GGA-PBEsol predicts that TiO<sub>2</sub> in the rutile structure ((001) film clamped to the lattice of MoO2, space group I-4, the ideal rutile cell's axes a ≤ b, single domain at 0 K and fixed strain) (remark: the same calculation in r2SCAN+rVV10 missed its lab check; undoped rutile TiO2 comes out much too soft) has an out-of-plane ε<sub>r</sub> between E = −1 and +1 MV/cm of 92.0, an induced OOP polarization at a bias field of 1 MV/cm of 8.06 μC/cm² and a dielectric energy storage density under a field of 1 MV/cm perpendicular to the film of 4.00 J/cm³.
DD-RSH-CAM gives the hydrogen interstitial in rhombohedral yttrium oxide fluoride (space group R-3m) (remark: a lower state may be missing; the host's gap may be too wide; this method missed its lab check) a charge-state transition level (+1/-1) referenced to the VBM of 5.28 eV and a charge-state transition level (+1/-1) under the CBM of 3.25 eV.
rev-vdW-DF2 predicts that the reaction (Cp)* → cyclo[CCHCHCHCH]* + H* on Ir(111) (remark: this method missed its lab check) has an activation energy (E<sub>a</sub>) relative to the adsorbed reactant state of 1.15 eV.
HSE06 ΔSCF on r2SCAN+rVV10 geometries predicts that a Hf atom (in Cl2Hf; bonded to 2 Cl, and to 2 O of the surface) of the adsorbed product of the step O-H* + O-HfCl3* → (O)2HfCl2* + HCl (earlier: HfCl4 binds at O-H and loses Cl as HCl) on α-cristobalite SiO<sub>2</sub> (101) with silanol number α<sub>OH</sub> = 4.9 nm⁻² (single silanols) (surface concentration Γ = 0.61 nm⁻²) (remark: not checked against measurements; the product may have lower forms; less sure for a transition metal in a compound) has a ΔBE(Hf 4f7/2) vs. gas-phase HfCl<sub>4</sub> (reference Hf bonded to 4 Cl) of -0.95 eV.
PBE0-D3(BJ)/SMD//B3LYP-D4 gives aqueous Si–N bond cleavage in Si(NH<sub>2</sub>)<sub>3</sub>-NHSiH<sub>3</sub> (Si3N4 cluster model) by H2O with the assistance of H<sub>3</sub>PO<sub>4</sub> (microsolvated by 3 additional waters, etchant at 1 mol L⁻¹, second alternative to the lowest-energy path found, associative mechanism) (remark: this method missed its lab check; ωB97M-V's Si-N barriers are far below those from measured etch rates) a Gibbs free energy barrier at 25 °C (largest rise from the reactants or any preceding minimum) of 73.9 kJ mol⁻¹.
optB88-vdW//rev-vdW-DF2 predicts that CH adsorbed on Rh(211) (in-plane cell area 1.07 nm²) has an E<sub>form</sub> per adsorbate (mean, 13.1 nm⁻², reference states CH<sub>4</sub>(g), H<sub>2</sub>(g)) of 1.25 eV, an E<sub>form</sub> per adsorbate (mean, 15.0 nm⁻², reference states CH<sub>4</sub>(g), H<sub>2</sub>(g)) of 1.44 eV, an E<sub>form</sub> per adsorbate (mean, 15.9 nm⁻², reference states CH<sub>4</sub>(g), H<sub>2</sub>(g)) of 1.54 eV and an E<sub>form</sub> per adsorbate (mean, 16.9 nm⁻², reference states CH<sub>4</sub>(g), H<sub>2</sub>(g)) of 1.64 eV.
harmonic transition-state theory on r2SCAN+rVV10//rev-vdW-DF2 predicts that the F-transfer step from adsorbed Al(CH<sub>3</sub>)<sub>3</sub>F to the W(110) surface, Al(CH<sub>3</sub>)<sub>3</sub>F* → Al(CH<sub>3</sub>)<sub>3</sub>* + F* (remark: the same calculation in rev-vdW-DF2 missed its lab check on barriers; a pose with a barely broken bond is lower; only an estimate, as no saddle converged) has a log10(k<sub>1</sub>/s⁻¹), forward step, T = 200 °C of 13.0, a log10(k<sub>1</sub>/s⁻¹), forward step, T = 300 °C of 13.1 and a log10(k<sub>1</sub>/s⁻¹), forward step, T = 400 °C of 13.1.
r²SCAN predicts that the O-decorated (10-13)[1-210] symmetric tilt grain boundary in hcp Ru (1.5 solute atoms/nm²) (remark: this method missed its lab check) has an E<sub>seg</sub> at the most stable site (reference: most stable site in bulk Ru, negative = bound) of -1.08 eV.
ωB97M-V//ωB97X-D3(BJ) predicts that gaseous Nb(OEt)2 (name: diethoxoniobium) has a Nb(5s) character of the attached electron's orbital at the anion's equilibrium geometry of 71 %, a Nb(4d) character of the attached electron's orbital at the anion's equilibrium geometry of 24 % and an rms radius of the added electron's orbital at the anion equilibrium geometry of 2.6 Å.
harmonic transition-state theory on rev-vdW-DF2 predicts that AlH<sub>2</sub>(a) → AlH(a) + H(a) on Al<sub>3</sub>Sc(111)-Al/Sc (remark: this method missed its lab check on barriers) has a log10(k<sub>1</sub>/s⁻¹), forward step, T = 200 °C of 8.5, a log10(k<sub>1</sub>/s⁻¹), forward step, T = 300 °C of 9.3, a log10(k<sub>1</sub>/s⁻¹), forward step, T = 400 °C of 9.9 and a log10 of the reverse rate coefficient in s⁻¹ per surface site at 300 °C, for unit coverages of the reacting species of 8.6.
a collision-limit estimate on PBE0-D3(BJ) gives the gas-phase reaction Rh(allyl)(C2H4)2 → Rh(allyl)(C2H4) + C2H4 (remark: not checked against measurements) a log10 of the upper-bound first-order rate constant (s⁻¹) in the high-pressure limit at 200 °C of 4.8, a log10 of the upper-bound first-order rate constant (s⁻¹) in the high-pressure limit at 300 °C of 7.2 and a log10 of the upper-bound first-order rate constant (s⁻¹) in the high-pressure limit at 400 °C of 8.8.
LC-ωPBE-D3(BJ)/SMD//B3LYP-D4 with no outer waters predicts that the ligand substitution [Fe(H<sub>2</sub>O)<sub>6</sub>]³⁺ + C<sub>6</sub>H<sub>5</sub>O<sub>3</sub>⁻ → [Fe(C<sub>6</sub>H<sub>5</sub>O<sub>3</sub>)(H<sub>2</sub>O)<sub>4</sub>]²⁺ + 2 H<sub>2</sub>O in water (ligand, in any protonation state: maltolate) (remark: the same calculation in ωB97M-V/SMD missed its lab check; the method's mean absolute error on like measurements is 8.8 log units) has a log stability constant (log₁₀ K) at 25 °C of 30.6.